First-principles data

| Compound | Space group | Functional | Remark | Energy of formation [eV per atom] |
|---|---|---|---|---|
| Ba₄PtAg₂ | C2/m | PBEsol | - | -0.4 |
| La₂Ir₃Ni | R3̄m | LAK | doubtful: it includes the strain energy of another functional's geometry | -0.7 |
| La₂IrPd | Amm2 | mBEEF | doubtful: it includes the strain energy of another functional's geometry | -0.8 |
| In5P3As2 | C2 | SevenNet-l3i5+D3(BJ) (machine-learned potential) | - | -0.2 |
| Zr4InGe | P4/mcc | MS-PBEl | doubtful: it includes the strain energy of another functional's geometry | -0.5 |
| CeNiSb₂ | P4/nmm | r2SCAN | doubtful: it includes the strain energy of another functional's geometry | -0.8 |
| Sr4AuGa | P4/mmm | PBEsol | - | -0.4 |
| NaLi₂Lu₃Rh₃Sb₃ | Imm2 | SCAN | doubtful: it includes the strain energy of another functional's geometry | -0.9 |